First-principles data

monoclinic Mg2HgO3 (C2/m) | HSE06 | maximum phonon frequency at Γ (simulation cell) 720.1 cm^-1
Zr2InN (R3m) | r²SCAN | lowest Γ-point phonon frequency excluding acoustic modes (imaginary reported as negative) 84.63 cm^-1
monoclinic ordered PbS0.75Te0.25 (C2/m) | LDA | ΔHf -0.6 eV atom⁻¹
K2RbNbO4 (I-4) | MACE-MPA-0 (machine-learned potential) (remark: without LO-TO splitting) | maximum zone-center phonon frequency (no LO-TO splitting) 753 cm^-1
MgZn3Se3Te (P3m1), +0.5% biaxial strain in the (11-20) plane | r²SCAN | lowest Γ-point phonon frequency excluding acoustic modes (imaginary reported as negative) 40.17 cm^-1
La6AsP3Se2 (C2) | PBEsol | near-Fermi-level density of states (DOS, window half-width ≈ 0.4 eV) 0.339 states/eV per atom
tetragonal NaMgAsO4 (I-4), under 10 GPa | MACE-MPA-0 (machine-learned potential) | atomic volume 13 Å3/atom
tetragonal Ga4BAs5 (I-4m2), under uniaxial strain of +2% in the [100] direction | PBEsol | atomic volume 21 Å3/atom